First-principles data

crystal & symmetry & case & functional & energy relative to the unstrained structure [meV per atom] & average in-plane stress (tensile positive) [GPa] \\
\hline
Ga2BP3 & Imm2 & +3% biaxial strain in the (001) plane, other dimensions held & MACE-MPA-0 (machine-learned potential) & 16.90 & 4.860 \\